First-principles data

When an O atom (neighbours In at 2.09 Å (which has 6 O), In at 2.10 Å (5 O), In at 2.30 Å (6 O)) in amorphous InGaZnO4 (cooled at 270 K/ps) (defect-free, quenched sample 8, rearranged to a lower form, 1 eV broadening, energy scale calibrated to ZnO's measured peak) is calculated with r2SCAN with a full core hole (remark: not checked against measurements; a learned potential made the glass), the O K-edge XAS peak cross-section (1st of 3 peaks) is 0.98 Mb, the cross section at the 2nd of 3 maxima in the O K-edge NEXAFS is 0.80 Mb and the photoabsorption cross-section σ at the 3rd of 3 O K-edge peaks is 0.44 Mb.
We ran r2SCAN with a full core hole on an O atom (neighbours Ga at 1.86 Å (which has 4 O), Zn at 1.97 Å (5 O), Zn at 2.03 Å (4 O), Zn at 2.07 Å (4 O)) in a-In–Ga–Zn–O with cation ratio In:Ga:Zn = 1:3:6 (defect-free, quenched sample 6, 1 eV broadening, energy scale calibrated to ZnO's measured peak) (remark: not checked against measurements; a learned potential made the glass) and found that its σ_abs at the only O K-edge peak is 1.24 Mb.
When an O atom (neighbours Ga at 1.83 Å (which has 4 O), Ga at 1.86 Å (4 O), In at 2.27 Å (5 O); 3.31 Å from the defect) at an O vacancy (charge 0; the missing O was bonded to 3 Ga; nearest metals Ga at 1.7 Å, Ga at 2.2 Å, Ga at 2.2 Å, Ga at 3.4 Å and Ga at 3.5 Å) in a-In-Ga-O (cation ratio In:Ga = 1:5) (1 eV broadening, energy scale calibrated to ZnO's measured peak) is calculated with LAK with a full core hole on r2SCAN geometries (remark: not checked against measurements; a learned potential made the glass; includes a lasting rearrangement of the glass), the O K-edge XAS peak cross-section (1st of 3 peaks) is 1.14 Mb, the cross section at the 2nd of 3 maxima in the O K-edge NEXAFS is 0.71 Mb and the photoabsorption cross-section σ at the 3rd of 3 O K-edge peaks is 0.43 Mb.
We ran r2SCAN with half a core hole on an O atom (of a hydroxyl; neighbours Ga at 2.05 Å (which has 5 O), In at 2.20 Å (6 O), In at 2.47 Å (5 O); H at 1.000 Å; 1.0 Å from the defect) at interstitial H (charge +1; as a hydroxyl; nearest metals Ga at 2.4 Å, In at 2.6 Å, In at 2.7 Å, In at 2.9 Å and In at 3.1 Å) in a-In-Ga-O (cation ratio In:Ga = 3:1) (1 eV broadening, energy scale calibrated to ZnO's measured peak) (remark: not checked against measurements; a learned potential made the glass) and found that its O K-edge XAS peak cross-section (1st of 2 peaks) is 0.77 Mb and its cross section at the 2nd of 2 maxima in the O K-edge NEXAFS is 1.42 Mb.
When an O atom (neighbours Ga at 1.82 Å (which has 4 O), In at 2.17 Å (5 O), Ga at 2.17 Å (5 O), In at 2.29 Å (6 O)) in a-In-Ga-O (cation ratio In:Ga = 1:2) (defect-free, quenched sample 6, 1 eV broadening, energy scale calibrated to ZnO's measured peak) is calculated with r2SCAN with half a core hole (remark: not checked against measurements; a learned potential made the glass), the O K-edge XAS peak cross-section (1st of 2 peaks) is 1.07 Mb and the cross section at the 2nd of 2 maxima in the O K-edge NEXAFS is 1.06 Mb.
We ran r2SCAN with a full core hole on an O atom (neighbours Ga at 1.81 Å (which has 4 O), Zn at 1.84 Å (4 O), Zn at 1.95 Å (4 O)) in amorphous Ga-Zn oxide (Ga:Zn = 2:1) (defect-free, quenched sample 5, 1 eV broadening, energy scale calibrated to ZnO's measured peak) (remark: not checked against measurements; a learned potential made the glass) and found that its O K-edge XAS peak cross-section (1st of 3 peaks) is 1.23 Mb, its cross section at the 2nd of 3 maxima in the O K-edge NEXAFS is 0.47 Mb and its photoabsorption cross-section σ at the 3rd of 3 O K-edge peaks is 0.44 Mb.
We ran r2SCAN with a full core hole on an O atom (neighbours Ga at 1.86 Å (which has 5 O), Ga at 1.87 Å (5 O), Ga at 2.06 Å (5 O), Zn at 2.43 Å (5 O)) in a-Ga-Zn-O (cation ratio Ga:Zn = 5:1) (defect-free, quenched sample 5, 1 eV broadening, energy scale calibrated to ZnO's measured peak) (remark: not checked against measurements; a learned potential made the glass) and found that its O K-edge XAS peak cross-section (1st of 2 peaks) is 1.15 Mb and its cross section at the 2nd of 2 maxima in the O K-edge NEXAFS is 0.66 Mb.
We ran r2SCAN with a full core hole on an O atom (of a hydroxyl; neighbours Ga at 1.95 Å (which has 5 O), Zn at 1.97 Å (4 O); H at 0.990 Å; 0.99 Å from the defect) at interstitial H (charge +1; as a hydroxyl; nearest metals Zn at 2.2 Å, Zn at 2.6 Å, Ga at 2.7 Å, Ga at 2.8 Å and In at 2.9 Å) in amorphous In-Ga-Zn oxide (In:Ga:Zn = 1:2:1) (1 eV broadening, energy scale calibrated to ZnO's measured peak) (remark: not checked against measurements; a learned potential made the glass) and found that its O K-edge XAS peak cross-section (1st of 2 peaks) is 1.10 Mb and its cross section at the 2nd of 2 maxima in the O K-edge NEXAFS is 1.24 Mb.
When an O atom (neighbours Ga at 1.88 Å (which has 5 O), Zn at 1.91 Å (4 O), Zn at 1.98 Å (5 O), Zn at 2.34 Å (5 O)) in a-Ga-Zn-O (cation ratio Ga:Zn = 1:1) (defect-free, quenched sample 4, 1 eV broadening, energy scale calibrated to ZnO's measured peak) is calculated with r2SCAN with a full core hole (remark: not checked against measurements; a learned potential made the glass), the O K-edge XAS peak cross-section (1st of 3 peaks) is 1.14 Mb, the cross section at the 2nd of 3 maxima in the O K-edge NEXAFS is 0.86 Mb and the photoabsorption cross-section σ at the 3rd of 3 O K-edge peaks is 0.47 Mb.
When the mean spectrum of 8 random O atoms in a-In-Zn-O (cation ratio In:Zn = 1:5) (defect-free, quenched sample 2, 1 eV broadening, energy scale calibrated to ZnO's measured peak) is calculated with LAK with a full core hole on r2SCAN geometries (remark: not checked against measurements; a learned potential made the glass), the O K-edge XAS peak cross-section (1st of 2 peaks) is 0.92 Mb and the cross section at the 2nd of 2 maxima in the O K-edge NEXAFS is 0.84 Mb.
When an O atom (of a hydroxyl; neighbours In at 2.23 Å (which has 5 O), In at 2.31 Å (5 O), In at 2.38 Å (5 O); H at 0.980 Å; 0.98 Å from the defect) at interstitial H (charge +1; as a hydroxyl; nearest metals In at 2.6 Å, In at 2.7 Å, In at 2.8 Å, In at 2.9 Å and In at 2.9 Å) in a-In2O3 (1 eV broadening, energy scale calibrated to ZnO's measured peak) is calculated with r2SCAN with a full core hole (remark: not checked against measurements; a learned potential made the glass), the O K-edge XAS peak cross-section (1st of 2 peaks) is 1.05 Mb and the cross section at the 2nd of 2 maxima in the O K-edge NEXAFS is 1.01 Mb.
When an O atom (neighbours Ga at 1.86 Å (which has 4 O), Ga at 1.91 Å (4 O), In at 2.13 Å (5 O)) in amorphous In-Ga-Zn oxide (In:Ga:Zn = 2:3:1) (defect-free, quenched sample 7, rearranged to a lower form, 1 eV broadening, energy scale calibrated to ZnO's measured peak) is calculated with LAK with a full core hole on r2SCAN geometries (remark: not checked against measurements; a learned potential made the glass), the O K-edge XAS peak cross-section (1st of 2 peaks) is 1.29 Mb and the cross section at the 2nd of 2 maxima in the O K-edge NEXAFS is 0.39 Mb.